Simulation summary

With DFT (r2SCAN), we obtain for MgCu3 (I4/mmm) a density of states within about 0.2 eV of the Fermi level of 0.287 states/eV per atom, a mean Fermi velocity of 11.16 10⁵ m/s, a Drude plasma energy (mean over directions) of 8.643 eV, a Drude plasma energy (in the basal plane) of 8.514 eV, a Drude plasma energy (along c) of 8.897 eV and a resistivity times mean free path, ρλ (mean over directions) of 7.461 10⁻¹⁶ Ω m².

Calculations on HfRuIr6 (P4/mmm) with AM05 yield a density of states within about 0.2 eV of the Fermi level of 0.789 states/eV per atom.

With DFT-PBEsol, we obtain for SrAg2GaIn (Imm2) a density of states within about 0.2 eV of the Fermi level of 0.506 states/eV per atom, a shear modulus (Hill average) of 18.24 GPa, a Young's modulus (Hill average) of 49.65 GPa, a Drude plasma energy (mean over directions) of 5.290 eV, a resistivity times mean free path, ρλ (mean over directions) of 13.62 10⁻¹⁶ Ω m² and a Poisson's ratio (Hill average) of 0.361.

With r2SCAN+SOC, we obtain for Ge3Si2C (P3m1) (biaxial ε∥ = +1.6%, (11-20) plane) a density of states within about 0.2 eV of the Fermi level of 0.062 states/eV per atom, an energy relative to the unstrained cell of 6.154 meV/atom and a mean in-plane stress, positive in tension of 3.315 GPa.

With DFT-PBEsol, we obtain for BaCuAlSi2 (I-4m2) (uniaxial [001] strain of -0.8%) a density of states within about 0.2 eV of the Fermi level of 0.220 states/eV per atom, an energy relative to the unstrained cell of 0.323 meV/atom and a uniaxial stress, positive in tension of -0.827 GPa.

With PBEsol+SOC, we obtain for WHfNbO6 (P312) a density of states within about 0.2 eV of the Fermi level of 0.754 states/eV per atom.

With r2SCAN+rVV10, we obtain for WZnAl2 (I-4m2) (+2% biaxial (001) strain at constant perpendicular cell length) a density of states within about 0.2 eV of the Fermi level of 0.127 states/eV per atom, an energy relative to the unstrained cell of 14.25 meV/atom and a mean in-plane stress, positive in tension of 7.556 GPa.

Calculations on GaAlAsN (R3m) with DFT (r2SCAN) yield a density of states within about 0.2 eV of the Fermi level of 0.068 states/eV per atom.

Calculations on AuAgZn2 (Fm-3m) (keeping the ScAgZn2 lattice) with DFT-PBEsol yield a density of states within about 0.2 eV of the Fermi level of 0.244 states/eV per atom, a mean Fermi velocity of 14.06 10⁵ m/s, a Drude plasma energy (mean over directions) of 8.957 eV and a resistivity times mean free path, ρλ (mean over directions) of 8.683 10⁻¹⁶ Ω m².

Calculations on Z phase (TaCrN) (biaxial ε∥ = +0.5%, (100) plane) with HISS yield a density of states within about 0.2 eV of the Fermi level of 0.265 states/eV per atom, an energy relative to the unstrained cell of 1.132 meV/atom and a mean in-plane stress, positive in tension of 3.308 GPa.

With hybrid DFT (HSE06), we obtain for HfTiZrSn (P4mm) a density of states within about 0.2 eV of the Fermi level of 0.876 states/eV per atom and a mean Fermi velocity of 3.371 10⁵ m/s.

Calculations on ordered Ta0.5Nb0.5W (Fm-3m) with hybrid DFT (HSE06) yield a density of states within about 0.2 eV of the Fermi level of 0.670 states/eV per atom and a mean Fermi velocity of 7.206 10⁵ m/s.

With DFT (r2SCAN), we obtain for TaW2 (Cmmm) a density of states within about 0.2 eV of the Fermi level of 0.420 states/eV per atom, a Drude plasma energy (mean over directions) of 6.971 eV and a resistivity times mean free path, ρλ (mean over directions) of 9.564 10⁻¹⁶ Ω m².

Calculations on NiAl4 (I4/mmm) with MS1 yield a density of states within about 0.2 eV of the Fermi level of 0.323 states/eV per atom.

Calculations on CaSn2 (Fd-3m) with DFT (LDA) (remark: doubtful) yield a density of states within about 0.2 eV of the Fermi level of 0.188 states/eV per atom.

Calculations on Pt3ZnGa2 (P4/mmm) with r2SCAN+SOC yield a density of states within about 0.2 eV of the Fermi level of 0.287 states/eV per atom.

With DFT (r2SCAN), we obtain for In2B2P3Sb (R3m) a density of states within about 0.2 eV of the Fermi level of 0.025 states/eV per atom.

With revTPSS, we obtain for VB (Cmcm) (on the lattice of TiB) a density of states within about 0.2 eV of the Fermi level of 0.387 states/eV per atom and a mean Fermi velocity of 3.332 10⁵ m/s.

Calculations on TaRh2Al3 (P4mm) with WC (remark: doubtful: the average over energy may be far from the value at the Fermi level itself, and can even change the other way) yield a density of states within about 0.2 eV of the Fermi level of 0.489 states/eV per atom.

Calculations on ScPtPdZn (I-4m2) with r2SCAN-L yield a density of states within about 0.2 eV of the Fermi level of 0.377 states/eV per atom and a mean Fermi velocity of 5.734 10⁵ m/s.

With DFT (r2SCAN), we obtain for CuAgSn (P4/nmm) a density of states within about 0.2 eV of the Fermi level of 0.372 states/eV per atom, a Drude plasma energy (mean over directions) of 7.528 eV, a Drude plasma energy (in the basal plane) of 7.844 eV, a Drude plasma energy (along c) of 6.853 eV, a resistivity times mean free path, ρλ (mean over directions) of 9.713 10⁻¹⁶ Ω m² and a resistivity times mean free path, ρλ (in the basal plane) of 8.938 10⁻¹⁶ Ω m².

With WC, we obtain for SrCr2C2 (I4/mmm) a density of states within about 0.2 eV of the Fermi level of 0.949 states/eV per atom and a largest spin moment on one atom of 0.000 μB.

With hybrid DFT (HSE06), we obtain for Hf4ZrCu (P4/mmm) a density of states within about 0.2 eV of the Fermi level of 0.799 states/eV per atom.

Calculations on YTa2Ge2 (I4/mmm) with DFT-PBEsol yield a density of states within about 0.2 eV of the Fermi level of 0.293 states/eV per atom, a Drude plasma energy (mean over directions) of 4.231 eV, a Drude plasma energy (in the basal plane) of 4.730 eV, a Drude plasma energy (along c) of 2.992 eV, a resistivity times mean free path, ρλ (mean over directions) of 18.77 10⁻¹⁶ Ω m² and a resistivity times mean free path, ρλ (in the basal plane) of 15.70 10⁻¹⁶ Ω m².